Simulation summary

HSE06 ΔSCF on r2SCAN geometries run on amorphous InGaZnO4 (cooled at 270 K/ps), Ga atom (neighbours O at 1.82, 1.85 and 1.88 Å; H at 1.57 Å; nearest metal Ga at 2.98 Å; 1.57 Å from the defect) at interstitial H (charge -1; as H on metal; nearest metals Ga at 1.6 Å, Ga at 2.3 Å, In at 2.5 Å, Ga at 3.0 Å and Ga at 3.2 Å) (remark: not checked against measurements; a learned potential made the glass; usually not the lowest form at this charge; without the cell's charged background, about 0.2 eV higher per unit of positive charge) finished: ΔBE(Ga 2p) relative to the Ga mean in the defect-free film = -0.14 eV